crystal; symmetry; system; theory; remark; result
Ni4Pt3Zn; No. 51; -; r²SCAN; -; "⟨q_Bader⟩(Ni) 0.28 e; ⟨q_Bader⟩(Pt) -0.55 e; ⟨q_Bader⟩(Zn) 0.51 e"
BaMg5Sb4; P-3m1; 121Sb Mössbauer spectrum; r2SCAN+rVV10; -; average Mössbauer isomer shift (IS) referenced to InSb 1.34 mm/s
CsTlTe2; No. 140; -; r2SCAN+rVV10; -; "minimum Tl–Te interatomic distance 2.90 Å; dNN(Cs–Cs) 3.81 Å"
MgTi4Te8; R-3m; -; r2SCAN+rVV10; -; "⟨q_Bader⟩(Mg) 1.64 e; ⟨q_Bader⟩(Ti) 1.47 e; ⟨q_Bader⟩(Te) -0.94 e"
Y4AuGa3; No. 25; -; r²SCAN; -; "intraband plasma frequency 2.70 eV; √⟨v_F²⟩ 3.40 ×10⁵ m/s; ρ0λ product 25.0 ×10⁻¹⁶ Ω m²; lowest plasma frequency ωp 1.44 eV; highest plasma frequency ωp in any direction 3.62 eV; product of bulk resistivity and mean free path (ρ0λ) along the optimal axis 14.7 ×10⁻¹⁶ Ω m²"
Li6O(AsO4)Br; No. 216; -; r²SCAN; -; mean atomic volume 11.5 Å³ per atom
Y4Au3Zn; No. 25; -; r²SCAN; -; "⟨q_Bader⟩(Y) 1.69 e; ⟨q_Bader⟩(Au) -1.83 e; ⟨q_Bader⟩(Zn) -1.24 e"
Ru2Pt3; No. 166; -; r²SCAN; -; E_f -0.01 eV atom⁻¹
Sc2MgC; No. 166; -; r²SCAN; -; "CIE L* 77; a* value -5; CIELAB b* (+ yellow, − blue) 0.00; chroma C* 5"
Ta5Rh4Ir; No. 123; -; r²SCAN; -; "G-modulus 93.2 GPa; modulus of elasticity in tension 250 GPa; ν 0.34; volumetric mass density 16 g/cm³; modulus of hydrostatic compression 264 GPa; universal elastic anisotropy index 1.2"
Li3MnTi2Se6; No. 2; -; r2SCAN shifted to the HSE06 gap; -; "589 nm refractive index along an indicatrix axis inclined at 18° to a 3.12; refractive index n at 50° from [010] (λ = 589 nm) 3.04; refractive index at 9° from [001] at a wavelength of 589 nm 3.21"
Hf2TiZn; No. 123; -; r²SCAN; metallic, and in good metals electrons carry most of the heat; "bulk-to-shear modulus ratio 2.95; compressional wave velocity 3.98 km/s; shear wave velocity 1.92 km/s; Debye sound velocity vD 2.16 km/s; θ_Debye 241 K; amorphous limit of the lattice thermal conductivity 0.61 W/m-K"
Ca2AlSi; No. 38; -; r²SCAN; -; E_f -0.47 eV atom⁻¹
KTl2BSe3; No. 11; -; r2SCAN with spin–orbit coupling; -; "valence-band spin splitting 0.00 meV; spin-splitting parameter α of the valence band 0.00 eV Å; spin-splitting energy ΔE (CB) 0.00 meV; coefficient α of the linear-in-k spin splitting in the conduction band 0.00 eV Å"
TiNb3; No. 123; -; r²SCAN; -; "intraband plasma frequency 6.11 eV; √⟨v_F²⟩ 4.15 ×10⁵ m/s; ρ0λ product 5.82 ×10⁻¹⁶ Ω m²; lowest plasma frequency ωp 5.79 eV; highest plasma frequency ωp in any direction 6.26 eV; product of bulk resistivity and mean free path (ρ0λ) along the optimal axis 5.53 ×10⁻¹⁶ Ω m²"
K6BrCl5; No. 12; -; r2SCAN+rVV10; -; "electron DOS mass mde 0.43 mₑ; effective DOS Nc (T = 300 K) 7.2e+18 cm^-3; energy offset of the second conduction band from the first 1.98 eV; mh* 8.3 mₑ; m*_DOS,h 8.3 mₑ; effective valence band density of states (300 K) 6e+20 cm^-3"